First-principles data

Compound & Space group & Case & Theory & Remark & Result \\
\hline
chalcopyrite AgInSe2 & I-42d & Co substituting for In, 1 in 8 & r²SCAN & - & substitution energy 1.65 eV \\
rhombohedral RbBrF$_{2}$(11-20) surface & No. 166 & d$_{slab}$ = 4.6 Å & r²SCAN & - & ionization energy 6.79 eV \\
MoRh2 & Pnma & (001) surface, 12.3 Å film & HSE06 & doubtful: it includes the strain energy of another functional's geometry & surface energy 3.00 J/m2 \\
cubic Eu$_{2}$Hf$_{2}$O$_{7}$ & No. 227 & neutral O vacancy (V$_{\mathrm{O}}$) (next to 2 Hf), 44-atom supercell & r²SCAN & - & density of states within about 0.4 eV of the Fermi level 0.270 states/eV per atom; spin polarisation near the Fermi level 100 %; net spin moment of the cell 50 μB; largest spin moment on one atom 6.074 μB \\